First-principles data

ZrZnGe2 (space group P4/nmm, tetragonal)
functional: r2SCAN
theoretical density: 7.28 g/cm³
decomposition energy (negative if stable): 5 meV per atom
E_coh per atom: 4.20 eV per atom
D(E_F): 0.14 per eV per atom

Ba3P6O6N8 (space group P-3)
functional: r2SCAN
theoretical density: 4.43 g/cm³
decomposition energy (negative if stable): -69 meV per atom
E_coh per atom: 5.35 eV per atom

Ge3P4 (space group P-43m, cubic)
functional: r2SCAN
theoretical density: 3.96 g/cm³
decomposition energy (negative if stable): 45 meV per atom

Ca3SbBO3 (space group P6_3/mmc, hexagonal)
functional: r2SCAN
theoretical density: 3.43 g/cm³
decomposition energy (negative if stable): -42 meV per atom
E_coh per atom: 5.54 eV per atom